DFT results

[RPBE//rev-vdW-DF2] Ti(NH2)CpCl adsorbed on N/Ti-terminated TiN(100) (remark: the same calculation in rev-vdW-DF2 missed its lab check): formation energy relative to Ti(s), CH4(g), HCl(g), NH3(g) and H2(g) = 3.23 eV
[r2SCAN+rVV10//rev-vdW-DF2] reaction Ru(chd)(CO)3(g) + 3 [AlH(CH3)2]2(g) → RuAl6(s) + chd(g) + 3 CO(g) + 6 CH3(g) + 6 CH4(g), chd: 1,3-cyclohexadiene (remark: this method missed its lab check, putting depositions too far uphill): ZPE-uncorrected reaction energy (electronic energies only) = 8.21 eV, reaction free energy at 200 °C with each gas at 1 bar = 0.53 eV, reaction free energy at 300 °C with each gas at 1 bar = -0.97 eV, reaction free energy at 400 °C with each gas at 1 bar = -2.45 eV
[transition-state theory on optB88-vdW//r2SCAN+rVV10] amorphous HfO2 surface with an OH density of 6.7 nm⁻², reaction O-H* + MoO2Cl2 → O-MoO2Cl* + HCl at a full inhibitor layer of trimethoxy(propyl)silane (bound by Si(nPr)(OMe)3 + H* → SiC5H13O2* + CH4O; 2.5 per nm²), surface cell area 1.19 nm², p = 10 Pa (remark: not checked against measurements; from a constrained structure, not a true saddle; one patch of a glass that a learned potential made; with estimated vibrations): kB T² d ln k/dT for the reaction from the adsorbed state at 400 °C = 1.35 eV, decadic logarithm of the rate coefficient in s⁻¹ for reaction out of the adsorbed state at 400 °C = 1.7, log10 γ (γ = reaction probability per collision) at 400 °C = -12.0
[optB86b-vdW on r2SCAN geometries] Nb4N3 in I4/mmm, #139, Co diffusion by exchange with a vacancy, substitutional on the Nb site, paired with V_Nb (remark: not checked against measurements): impurity–vacancy binding energy (positive if attractive) = 0.07 eV
[RPBE on r2SCAN+rVV10 geometries] one Sr atom on free-standing monolayer h-BN with a four-atom hole (one N and its three neighbours) whose 6 rim atoms are replaced by O (remark: the same calculation in r2SCAN+rVV10 missed its lab check): adsorption energy at the most stable site, relative to the isolated atom (positive = bound) = 0.14 eV, energy of the most strongly bound site measured from the adatom state on the pristine sheet = -0.27 eV
[transition-state theory on rev-vdW-DF2//r2SCAN+rVV10] methylated amorphous SiO2 (a model of SiOCH), with 2.8 Si-CH3 and 1.4 OH per nm², reaction OH* + HCOOH → O2CH* + H2O, 1.45 nm² cell, gas at 10 Pa (remark: this method missed its lab check on sticking probabilities; one patch of a glass that a learned potential made; the saddle covers only part of the step; the slab may have a lower form): log10 of the net rate per site in s⁻¹ at 150 °C, ignoring competing reactions = -3.7, log10 of the net rate per site in s⁻¹ at 250 °C, ignoring competing reactions = -3.2, log10 of the net rate per site in s⁻¹ at 350 °C, ignoring competing reactions = -2.8, log10 of the net rate per site in s⁻¹ at 450 °C, ignoring competing reactions = -2.5
[rev-vdW-DF2] Ir(cyclo[CCH2CH2CHCHCH2CH2CH])(acac) adsorbed on Ir(111), acac: acetylacetonate: Bader net charge Q_ads = 0.09 e, work function shift on adsorption at 1 adsorbate per 1.61 nm² = -1.40 eV, highest harmonic vibrational frequency of the adsorbate = 3050 cm^-1
[r2SCAN] interstitial O2 molecule in InGaZnO4 (amorphous, low density, 4.75 g/cm³), charge 0, as a triplet O2 molecule, with O bonded to no metal, and O bonded to Zn at 2.45 Å (remark: a learned potential made the glass): O–O bond distance = 1.206 angstrom, harmonic wavenumber of the highest localised defect vibration (host immobilised) = 1606 cm^-1, ⟨q_Bader⟩ of those O atoms = -0.01 e
[PBEsol ΔSCF on r2SCAN+rVV10 geometries] Si(110), with one H on each top Si atom, C atom (in C2H5O2; bonded to H, 2 O and C) of reacted acetic acid (turned into C2H5O2 (with H from the slab, on Si)), coverage 0.80 per nm² (remark: other products may be lower): C 1s binding energy (referenced to the vacuum level of the adsorbate-free surface, calibrated to one measured line) = 292.54 eV
[r2SCAN] Σ7 (111) twist grain boundary in fluorite NiSi2: r_void,max (void center to nearest nucleus) = 2.32 angstrom
[ωB97X-D3(BJ)] the reactant complex of the gas-phase reaction Al(CH3CH(CH3)O)(CH3)2 + cyclo[CH2SiH2CH2SiH2] → Al(CH2SiH2CH2SiH2OCH(CH3)2)(CH3)2, singlet; second reactant: a molecular model of a carbosilane ring of two Si; surface modeled: a low-k organosilicate: r(Al–O) of the scissile bond = 1.72 angstrom, Mayer bond order of the reaction's scissile Al–O bond = 0.99, r(Si–C) of the scissile bond = 1.87 angstrom, Mayer bond order of the reaction's scissile Si–C bond = 1.07, d(Al–C) for the bond formed by the reaction = 3.68 angstrom, bond order (Mayer) of the Al–C bond formed on going from reactants to products = 0.00
[HISS] O vacancy holding two H in amorphous In-Ga-Zn oxide (In:Ga:Zn = 3:2:1) (remark: a learned potential made the glass; not checked against measurements): σ[ε(+2/0)], site-to-site = 0.17 eV, transition energy E(+2/0), standard deviation over sites, after any downhill jump in each charge state = 0.21 eV
[r2SCAN-D4//PBE0-D3(BJ)] gaseous Co(acac)(CO)2, acac: acetylacetonato (remark: a ground state's spin is unsure): ES − ET = -16.8 kJ mol⁻¹
[PBEsol (partly with r2SCAN force constants) + T-matrix and Boltzmann transport] zinc-blende SiC, Au interstitial (Au(i)), charge +1, defect conc. 1E20 cm-3, w/o free-carrier scattering (remark: the same calculation in r2SCAN missed its lab check on dopants that give free carriers; the defect's scattering is probably a little low; from a small supercell, whose images affect the defect strongly): mean phonon-defect scattering rate at 2 THz (force-constant perturbation only) = 0.15 ns⁻¹, mean phonon-defect scattering rate at 3 THz (force-constant perturbation only) = 0.98 ns⁻¹, mean phonon-defect scattering rate at 4 THz (force-constant perturbation only) = 4.4 ns⁻¹, mean phonon-defect scattering rate at 6 THz (force-constant perturbation only) = 73 ns⁻¹, mean phonon-defect scattering rate at 8 THz (force-constant perturbation only) = 170 ns⁻¹, mean phonon-defect scattering rate at 12 THz (force-constant perturbation only) = 210 ns⁻¹
[r2SCAN+rVV10] SiCl4 on an otherwise clean Ni(100) surface, coverage 1.04 × 10¹⁴ cm⁻², molecular state (remark: at best metastable, as a reacted form is lower in r2SCAN+rVV10): slab deformation energy = 0.13 eV, energy cost of distorting the adsorbate from its free geometry to its adsorbed geometry = 0.03 eV, interaction energy between the deformed adsorbate and the deformed surface = -0.87 eV, Ec^nl contribution to E_ads = -0.49 eV, change in zero-point energy upon adsorption = 0.01 eV, highest harmonic wavenumber of the adsorbate = 617 cm^-1
[LDA] perovskite LaInO3, stress-free, space group Pnma, pseudocubic axes a ≤ b ≤ c (remark: not checked against measurements): mean octahedron–anion–octahedron bond angle = 143.2 °, largest deviation of α, β or γ from 90° = 2.4 °
[CCSD(T)//ωB97X-D3(BJ)] the gas-phase dissociative electron attachment e⁻ + ZnEt2 → ZnEt⁻ + C2H5 (remark: not checked against measurements): thermochemical threshold at 0 K = 2.10 eV
[r2SCAN] monoclinic ZrO2 (P21/c) containing Mo substituents at 6.25% of cation sites, with charge neutrality kept by cation vacancies at 3.12% of cation sites, fully relaxed, single Zr29Mo2O64 SQS (remark: not checked against measurements): average high-frequency dielectric constant ε∞ = 5.01
[HSE06] Au4Zr in Pnma, #62, geometry optimized at the r²SCAN level, axis convention b < a < c: ballistic conductance per unit area across the (111) plane = 0.381 ×10¹⁵ S/m²
[rev-vdW-DF2] decomposition of surface-bound CoF2 to surface-bound CoF and fluorine adatom on Co(0001) (remark: this method missed its lab check): forward barrier Ea,fwd, referenced to the adsorbed reactant = 0.44 eV
[RPBE on rescaled r2SCAN geometries] AlPt in P213, #198, free-standing 1.22 nm thick (100) film, slab of 10 atomic layers ending in Al/Pt on each side, both truncated 0.92 Å above the next Al/Pt plane, 300 K, current flow along the in-plane <100> axis of lower conductance (remark: not checked against measurements): ballistic conductance per unit width for a Fermi level shift of -0.2 eV = 4.82 G₀/nm, ballistic conductance per unit width for a Fermi level shift of -0.1 eV = 4.92 G₀/nm, ballistic conductance per unit width for a Fermi level shift of +0.1 eV = 5.71 G₀/nm, ballistic conductance per unit width for a Fermi level shift of +0.2 eV = 5.44 G₀/nm
[transition-state theory on HSE06-D3(BJ)//r2SCAN+rVV10] native oxide of molybdenum, modeled as amorphous MoO3 with 4.1 OH per nm², reaction O-H* + hexyne → O-(hexyne·H)* (hexyne = 3-hexyne), surface cell area 1.46 nm², p = 10 Pa (remark: r2SCAN+rVV10 missed its lab check on sticking probabilities; one patch of a glass that a learned potential made): kB T² d ln k/dT for the reaction from the adsorbed state at 250 °C = 0.87 eV, decadic logarithm of the rate coefficient in s⁻¹ for reaction out of the adsorbed state at 250 °C = 3.5, log10 of forward reaction events per site per second at 250 °C, disregarding the reverse reaction = -3.5
[RPBE on rescaled r2SCAN geometries] Al2Au in Fm-3m, #225, F trapped at a vacancy of Au, nearest neighbors of F: 2 Al (remark: not checked against measurements): binding energy Eb between the vacancy and the F interstitial (zero-point vibrations omitted, positive if binding is favourable) = 1.59 eV, F–vacancy binding energy (relative to interstitial F, positive for attraction, with r2SCAN ZPE correction) = 1.60 eV
[r2SCAN + SOC] Pd5SnSi in P4/mmm, r2SCAN structure: resistivity–mean free path product for transport along a, constant-λ approximation = 31.5 ×10⁻¹⁶ Ω m², ρ₀λ product along c (constant mean free path approximation) = 26.2 ×10⁻¹⁶ Ω m², ρ×λ figure of merit (constant mean free path, from the isotropic average of the conductivity tensor) = 29.5 ×10⁻¹⁶ Ω m²